We ran DFT-PBE on Li$_6$S$_8$SnW in P$\bar{4}$2m, No. 111 and found that its shear modulus (Hill average) is 4.37 GPa, its Young's modulus (Hill average) is 11.31 GPa, its elastic constant C11 is 25.97 GPa, its elastic constant C12 is 2.48 GPa, its elastic constant C13 is 1.56 GPa and its elastic constant C33 is 20.31 GPa.